{"compound": "largely disordered NiTi deposited on a-Al2O3, interfacial oxygen 2 nm⁻²", "method": "r²SCAN", "remark": "a learned potential made the glass", "separated-electrode WF [eV]": 3.670, "unrelaxed interfacial separation energy per unit area [J/m2]": 3.708}